[PBEsol + harmonic transition-state theory on rescaled r2SCAN geometries and vibrations] cubic copper (Cu) (#225), diffusion of interstitial I, at rest I takes a site of Cu and pushes that atom out, under 1 bar each of HI and H2, as if the solution stayed dilute and no compound formed (remark: not checked against measurements; the small cell strains the interstitial, raising its energy; the small cell strains the saddle, raising its energy): log10 P (permeability in atoms/m/s, T = 100 °C) = -78.0, log10 P (permeability in atoms/m/s, T = 400 °C) = -35.4, log10 P (permeability in atoms/m/s, T = 800 °C) = -15.6
[r2SCAN-D4/SMD//B3LYP-D4] the aqueous cleavage of the In-O bond of In(OH)2(H2O)-OSi(OH)3 (a cluster model of a silicate of In) by water, 3 further explicit waters, in pure water, hydrolysis (remark: this method missed its lab check; includes the metal's uptake of water; the metal may hold too few waters; forms with a further bridge, which can be much lower, were left out): ΔG of the reactant complex vs. separated reactants (25 °C) = -36.3 kJ/mol, ΔG‡ (In–O cleavage, 25 °C, vs. separated reactants) = -11.0 kJ/mol, free energy of the product complex with respect to the isolated reactants at 25 °C = -26.7 kJ/mol
[HSE06-D3(BJ)//r2SCAN+rVV10 with a ωB97M-V cluster correction] mono-Cl-terminated Si(100)-(2×1) (one Cl bonded to each dimer atom), etch step (*Si)2(*SiCl)Si• + HBr(g) → (*Si)2(*SiCl)SiBr + H(g) (the dangling bond taking Br from HBr), 1.18 nm² cell (remark: not checked against measurements): E_ads of the reactant prior to reaction (more negative = stronger binding) = -0.29 eV, energy change of reaction, separated reactants to products after desorption = 0.20 eV, energy of the adsorbed products relative to the separated reactants, before desorption = 0.21 eV, desorption energy of the product molecule = -0.01 eV
[optB88-vdW//rev-vdW-DF2] breakdown of CCH2CH2CCCH2CHC* into CCH2CH2C* and CCH2CHC* on an Ir(211) surface carrying a preadsorbed O layer of 3.7 atoms per nm², 1.09 nm² cell (remark: the same calculation in rev-vdW-DF2 missed its lab check on clean surfaces' barriers; the layer rearranges into a higher form than its reference, and a lower one may exist): activation energy (Ea) relative to the adsorbed reactant state = 0.99 eV
[scalar-relativistic LDA] an isolated pair of neutral Ar and W atoms, lowest electronic state found, head-on collision, by centre-of-mass energy (remark: not checked against measurements): internuclear separation at closest approach for E = 300 eV = 0.833 angstrom, internuclear separation at closest approach for E = 1000 eV = 0.597 angstrom, internuclear separation at closest approach for E = 3000 eV = 0.4234 angstrom
[LAK on r2SCAN geometries] a-InGaZnO4 model prepared by cooling at 3 K/ps, Ga atom (bonded to 4 O at 1.81 to 1.88 Å) (the higher in coupling of 2 such), defect-free, quenched sample 5 (remark: such values missed their lab check; a learned potential made the glass): C_Q(⁷¹Ga) = 18.5 MHz
[r²SCAN] Pca2₁ HfO2, (111) film at -3% biaxial strain, single domain, axis 1 the long one and 3 along the polarization as counted from fluorite (remark: not checked against measurements): C44 = 101 GPa, C55 = 107 GPa, C66 = 151 GPa
[rev-vdW-DF2] OBO on the (10-15) surface of ruthenium: minimum adsorbate–surface O–Ru distance = 2.06 angstrom, minimum adsorbate–surface B–Ru distance = 2.42 angstrom, longest O–B bond in the adsorbed species = 1.39 angstrom
[HSE] monoclinic gallium oxide, point defect Li_i: shortest Li–O separation, defect charge +1 = 1.74 angstrom
[r2SCAN+rVV10 on r2SCAN geometries] interstitial K in amorphous BN with sp²-hybridized bonding, charge +1, Fermi level at mid-gap, mean over cells' lowest sites (remark: not checked against measurements; the glass is a bond-switching model; the guest binds to a flaw of the glass in some cells; the glass settled further in some cells): dissolution energy relative to bulk K = -2.26 eV, solution energy (atomic K reference) = -3.18 eV
[ωB97X-D3(BJ)] gaseous SiF2(NiPr2), name: (diisopropylamido)difluorosilicon: net Hirshfeld charge on the Si atom = 0.40 e, net charge on each F atom from Hirshfeld population analysis = -0.20 e, Hirshfeld charge on the diisopropylamido ligand = 0.00 e, Hirshfeld spin population ρ_spin(Si) = 0.70, Hirshfeld spin on each F = 0.07, Hirshfeld spin population on the diisopropylamido ligand = 0.17
[PBEsol (partly with r2SCAN force constants) + T-matrix and Boltzmann transport] 3C-SiC (F-43m), Ag on Si's site, neutral, 3 unpaired electrons, 1e20 defects/cm³ (remark: the same calculation in r2SCAN missed its lab check; leaves out scattering by the defect's spin or reorientation; from a small supercell, whose images affect the defect strongly): mean phonon-defect scattering rate τ⁻¹ at a frequency of 2 THz = 1.5 ns⁻¹, mean phonon-defect scattering rate τ⁻¹ at a frequency of 3 THz = 39 ns⁻¹, mean phonon-defect scattering rate τ⁻¹ at a frequency of 4 THz = 490 ns⁻¹, mean phonon-defect scattering rate τ⁻¹ at a frequency of 6 THz = 49 ns⁻¹, mean phonon-defect scattering rate τ⁻¹ at a frequency of 8 THz = 81 ns⁻¹, mean phonon-defect scattering rate τ⁻¹ at a frequency of 12 THz = 110 ns⁻¹
[LAK on r2SCAN geometries] a-In–Ga–Zn–O with cation ratio In:Ga:Zn = 3:1:2, O atom (bonded to 2 Ga and 1 Zn; 3.63 Å from the defect) at interstitial H (charge -1; as a hydroxyl; nearest metals Zn at 2.2 Å, In at 2.5 Å, In at 2.7 Å, Ga at 3.3 Å and Ga at 3.3 Å) (remark: such values missed their lab check; a learned potential made the glass; the structure isn't a minimum in HSE06; it may ionize in a larger cell; metals trap two of the electrons, and in HSE06 such forms are almost never as stable as charge +1; includes a lasting rearrangement of the glass; the sign means little, as η is near 1): ¹⁷O C_Q = 5.75 MHz
[DD-RSH-CAM] zinc-blende GaSb (F-43m), interstitial Si (remark: an unsure finite-size correction; a lower state may be missing; spin-orbit coupling matters here, and is left out; this method missed its lab check): (2+/0) charge transition level above the VBM = 0.60 eV, (2+/0) charge transition level below the CBM = 0.42 eV
[rev-vdW-DF2] Se-substitutional B in freestanding ML 2H-MoSe2 (remark: not checked against measurements): formation energy when neutral (from α-B and solid Se) = 3.32 eV
[GGA-PBEsol] Mo at the Rh/TiN coincidence phase boundary with (111) planes facing each other and Ti-terminated TiN, one solute atom per 1.00 nm², matched at 16:13 surface cells, rotated by 13.9°, TiN strained by -0.4% and -0.4% (remark: the same calculation in r2SCAN missed its lab check; an idealized interface, with no sites tried inside the TiN; the conductor would break within itself first): Rice-Wang change in work of separation per solute atom, solute on the TiN fracture surface (negative if embrittling) = 3.05 eV
[harmonic transition-state theory on rev-vdW-DF2] PtCl2(CO)2_ads + SiCl3_ads → PtCl(CO)2_ads + SiCl4_ads over PtSi(011) with Si termination (cell axes b < a < c) (remark: this method missed its lab check on barriers; a bond is so stretched that an adsorbate may be little more than its pieces; further bonds break past the saddle): log10 of the site-normalized backward rate constant in s⁻¹ at unit coverages, 300 °C = 10.5
[ωB97M-V/SMD//B3LYP-D4 with no outer waters] the aqueous equilibrium [In(H2O)6]³⁺ + C4H5NO4²⁻ ⇌ [In(C4H5NO4)(H2O)4]⁺ + 2 H2O, ligand, in any protonation state: iminodiacetate (remark: this method missed its lab check; the method's mean absolute error on like measurements is 8.1 log units): lg K for complex formation at 25 °C = 28.6, ΔG° of reaction at 25 °C = -163.0 kJ/mol
[DD-PBE0 on HSE06 geometries] wurtzite GaN (P63mc), interstitial N next to interstitial N, charge +1, spin 1/2, about C1 symmetry, nucleus: N with 2 N at 1.34 to 1.40 Å and 1 Ga at 1.87 Å, part of the defect and with the most spin, mean of 2 alike: isotropic hyperfine parameter A_iso of ¹⁴N = 21.8 MHz, ¹⁴N anisotropic hyperfine constant b (A∥ = a + 2b) = 22.6 MHz, ¹⁴N quadrupole coupling constant e²qQ/h = 4.28 MHz, Voronoi spin population of the atom = 0.371 electrons
[a collision-limit estimate on PBE0-D3(BJ)] gas-phase reaction TiCl4(NMe3) → TiCl4 + NMe3 (remark: not checked against measurements; at the collision or kT/h limit): upper-bound log10 k(p→∞) at 400 °C, with k in s⁻¹ = 13.1
[a collision-limit estimate on PBE0-D3(BJ)] gas-phase reaction Si(SiH3)F3 → SiF3 + SiH3 (remark: not checked against measurements): upper-bound log10 k(p→∞) at 200 °C, with k in s⁻¹ = -18.5, upper-bound log10 k(p→∞) at 300 °C, with k in s⁻¹ = -12.1, upper-bound log10 k(p→∞) at 400 °C, with k in s⁻¹ = -7.6
[PBE0-D3(BJ)/SMD//B3LYP-D4] silicon oxidation by aqueous Cl2 in the cluster approximation (Si-Si bond of SiH2(SiH3)-SiH3), 3 further explicit waters, etchant at 1 mol/L, one-step oxidation (remark: this method missed its lab check; the change with temperature is unreliable): log₁₀(k_TST/s⁻¹) per bond (80 °C, [etchant] = 1 M) = -1.2
[HSE06 on r2SCAN geometries] amorphous In-Ga-Zn oxide (In:Ga:Zn = 4:2:3), Zn atom (bonded to 4 O; 3.91 Å from the defect) at interstitial H (charge -1; as a hydroxyl; nearest metals Ga at 2.4 Å, Zn at 2.6 Å, Zn at 2.8 Å, In at 2.9 Å and Ga at 3.0 Å) (remark: such values missed their lab check; a learned potential made the glass; metals trap two of the electrons, and in HSE06 such forms are almost never as stable as charge +1): QCC C_Q for Zn-67 = -14.2 MHz
[PBE0-D3(BJ) on r2SCAN+rVV10 geometries] x = 1.5 composition of a-SiOₓ modeled by Si44O66, reaction Si-O + H2O → Si-OH + H-O of one molecule with one Si-O bond, at one 1.6 Å bond picked as typical, with the attacked Si bonded to 4 O, and the leaving O to 2 Si at an angle of 156° to the bond (remark: barely checked against measurements; the glass is a bond-switching model; probably about 0.2 eV too low, to judge by coupled cluster on molecules; the attacked bond doesn't fully break; a higher saddle may lie on the way): energy of the transition state with respect to the separated reactants (free molecule and glass) = 1.44 eV, barrier to reaction from the molecule's energetically most favourable state beside the bond = 1.32 eV
[ωB97M-V/SMD//B3LYP-D4 with 12 explicit outer waters and a learned potential's vibrations] aqueous conversion of [RuO2F2(H2O)2] (octahedral, triplet) to [RuOF2(OH)2(H2O)] (octahedral, singlet), balanced by liquid water (remark: not checked against measurements; unsure by about 10 kJ/mol): standard Gibbs free energy change at 25 °C = 52.0 kJ/mol
[r2SCAN-D4//PBE0-D3(BJ)] gas-phase reaction SiMe3(NHiPr) → SiMe3 + NHiPr (remark: not checked against measurements): bond strength as the dissociation enthalpy at T = 298 K = 395.7 kJ/mol
[r²SCAN] amorphous In-Ga-Zn oxide (In:Ga:Zn = 4:1:1), O atom (bonded to 1 In and 2 Ga; to 2 In and 2 Ga without the defect; 3.56 Å from the defect) at an O vacancy holding two H (charge 0; as two H on metals; the missing O was bonded to 3 In and 1 Ga; nearest metals In at 2.2 Å, In at 2.2 Å, In at 2.2 Å, Ga at 2.3 Å and In at 3.1 Å) (remark: not checked against measurements; a learned potential made the glass; with the core hole its sign may differ): O 1s binding energy shift in the initial-state approximation, relative to the O mean in the pristine film = 0.08 eV, O 1s binding energy shift in the initial-state approximation, relative to the same atom without the defect = -0.34 eV
[ωB97M-V//ωB97X-D3(BJ)] electron-attachment-induced fragmentation of vapor-phase GeHBr3 into GeHBr2⁻ and neutral Br (remark: not checked against measurements): thermochemical threshold at 0 K = 0.04 eV
[ωB97M-V//ωB97X-D3(BJ)] gas-phase dissociative ionization e⁻ + Zr(OMe)4(OH2) → Zr(OMe)4⁺ + H2O + 2 e⁻ (remark: not checked against measurements): thermochemical threshold at 0 K = 9.39 eV
[r2SCAN-D4//ωB97X-D3(BJ)] gas-phase dissociative ionization e⁻ + THF → C4H7O⁺ (SMILES [CH]1CCCO1) + H + 2 e⁻, parent molecule: tetrahydrofuran: thermochemical threshold at 0 K = 10.02 eV
[LDA on PBEsol geometries] tetragonal tungsten disilicide (WSi2) (#139), random distribution of P on the Si sublattice, 12.2 per 100 lattice sites, or 18% of the Si sites: N(EF) = 0.23 states/(eV atom)
[HSE06-D3(BJ)//r2SCAN+rVV10] β-ZrF4(-111), reaction Zr* + 4 F* + HBr(g) → Zr vacancy + ZrF3Br(g) + HF(g) at a top Zr atom (originally bonded to 6 F), 1.80 nm² cell (remark: r2SCAN+rVV10 missed its lab check on which materials etch): ΔE_rxn per atom removed (overall reaction) = 2.54 eV